ωB97M-V//PBE0-D3(BJ) gives the gas-phase reaction TiH(OMe)3 → Ti(OMe)3 + H (remark: not checked against measurements) a BDE_298 of 244.3 kJ/mol, a reaction Gibbs free energy at 298 K and 1 bar of 200 kJ/mol, a reaction Gibbs free energy at 500 K and 1 bar of 169 kJ/mol and a reaction Gibbs free energy at 700 K and 1 bar of 138 kJ/mol. r²SCAN-D4//PBE0-D3(BJ) gives the gas-phase reaction Ni(CO)3(NMe3) → Ni(CO)3 + NMe3 (remark: this method missed its lab check) a BDE_298 of 90.4 kJ/mol. r²SCAN-D4//PBE0-D3(BJ) predicts that the gas-phase reaction SbCl2(hmds) → SbCl2 + hmds (hmds: bis(trimethylsilyl)amido) (remark: not checked against measurements) has a BDE_298 of 282.1 kJ/mol. ωB97M-V//PBE0-D3(BJ) gives the gas-phase reaction MoO2(NEtMe)2 → MoO2(NEtMe) + NEtMe (remark: not checked against measurements) a BDE_298 of 313.3 kJ/mol, a reaction Gibbs free energy at 298 K and 1 bar of 253 kJ/mol, a reaction Gibbs free energy at 500 K and 1 bar of 211 kJ/mol and a reaction Gibbs free energy at 700 K and 1 bar of 170 kJ/mol.